First-principles data

At the r2SCAN level, Sc2HfAgN (P4/mmm, no. 123) shows a shear modulus G of 84.0 GPa, a modulus of elasticity of 208 GPa, a Poisson's coefficient ν of 0.24, a ρ of 7.58 g/cm^3, a bulk modulus of 132 GPa and an AU of 0.05.

At the r2SCAN level, CaLa2Ru (P21/m, no. 11) shows a shear modulus G of 11.2 GPa, a modulus of elasticity of 29.4 GPa, a Poisson's coefficient ν of 0.31, a ρ of 5.08 g/cm^3, a bulk modulus of 24.4 GPa and an AU of 2.5.